Calculated properties

Hf₅Te₄ (hafnium telluride) (space group I4/m, No. 87), Sr-for-Hf substitution (13-fold site), 1/15 substitution
functional: N12
density of states within about 0.4 eV of the Fermi level: 0.653 states/eV per atom

In₈P₃As₅ (space group R3m, No. 160), neutral P vacancy (site 2 of 3), 48-atom supercell, referenced to the pure elements
functional: r2SCAN
formation energy: 2.83 eV

2H-NbS₂, La-for-Nb substitution, 1/8 substitution
functional: optB88-vdW
density of states within about 0.4 eV of the Fermi level: 0.648 states/eV per atom

Rh-Ni compound Rh₄Ni (space group I4/m, No. 87), neutral Rh vacancy, Rh-rich case, periodic cell with 30 atoms
functional: r2SCAN
formation energy: 1.77 eV

PbSnSTe (space group P2₁/m, No. 11)
functional: r2SCAN
volume: 29.8 Å³ per atom

Ti6C3N2 (space group C2/m)
functional: SG4
density of states within about 0.4 eV of the Fermi level: 0.356 states/eV per atom

Fe-Pt-Ni compound FePt₂Ni₂ (space group R3m, No. 160), (11-20) face, thickness t = 8.0 Å
functional: r2SCAN
theoretical band gap: 0.00 eV

Ni-Fe-Cu compound Ni₃Fe₄Cu (space group Cmmm, No. 65)
functional: PBEsol
density of states within about 0.4 eV of the Fermi level: 0.805 states/eV per atom
spin polarisation near the Fermi level: -38.18 %
shear modulus (Hill average): 95.07 GPa
Young's modulus (Hill average): 246.4 GPa
highest zone-centre vibration of the computed cell: 297.9 cm⁻¹
largest spin moment on one atom: 2.577 μB

Ta5Ti3C8 (space group C222), Nb substituting for Ti (site 2 of 2), 1 in 6
functional: PBEsol
substitution energy: 0.84 eV

In₅GaP₃As₃ (space group Cm, No. 8), neutral In vacancy (site 4 of 5), 36-atom supercell, referenced to the pure elements
functional: r2SCAN
remark: doubtful
formation energy: 4.46 eV

Ba₂LuBiO₆ (barium lutetium bismuth oxide) (space group R-3, No. 148), Sn-for-Bi substitution, 1/4 substitution
functional: HSE06
theoretical widest gap near the Fermi level: 3.029 eV
theoretical gap between filled and empty levels: 0.000 eV
net spin moment of the cell: 1 μB
largest spin moment on one atom: 0.114 μB

(100)-oriented Cs₂GeCl₅Br surface (space group I4mm, No. 107), thickness t = 3.7 Å
functional: HISS
electron affinity: 3.63 eV